According to DFT (r2SCAN), the (10-10) surface of MgHf2Ni4Al (P-3m1) (7.1 Å film) has a mean nearest-neighbor separation of 2.411 Å, a z_max − z_min of the slab's atomic positions of 5.738 Å and a separation of the closest pair of atoms of 2.337 Å. At the DFT (r2SCAN) level, InZn₂Sc₃ (110) (P4/mmm, No. 123) (d_slab = 11.7 Å) shows a mean nearest-neighbor separation of 2.883 Å, a z_max − z_min of the slab's atomic positions of 9.546 Å and a separation of the closest pair of atoms of 2.820 Å.